Simulation summary

* Si replacing Co at the commensurate interface of B20 CoSi(001) with O-terminated α-quartz SiO2(0001), substituting for Co 1.3 Å from the interface plane, one antisite atom per 1.54 nm², matched at 8:7 surface cells, rotated by 0°, SiO2 strained by 2.9% and 1.8%: DFT-r2SCAN (remark: not checked against measurements; an idealized interface, with no sites tried inside the SiO2; the partner has distorted; r2SCAN probably overstates its magnetism; the host has moments that may be an artifact; the interface was relaxed in a higher electronic state) impurity segregation energy with respect to a substitutional lattice site in bulk CoSi (negative if bound) -2.42 eV